Calculated properties

Crystal & System & Theory & Remark & r(Ru-Cl) at the TS, bond formed [Å] & r‡(Ru-Cl), shorter of two cleaved bonds [Å] & Ru-Cl distance at the transition state, a bond that the reaction breaks, longer of two [Å] & Lower limit of the imaginary vibrational frequency at the transition state [cm⁻¹] \\
\hline
Ru(10-10) + 1.1 Cl nm⁻² (terrace) & etch step *RuO + *Cl → RuOCl(g) (the Ru is an adatom, and takes Cl from the terrace), 0.92 nm² supercell & r2SCAN+rVV10 & r2SCAN+rVV10's magnetism here may be an artefact; the saddle may be that of another motion & 3.33 & 2.30 & 3.31 & 91 \\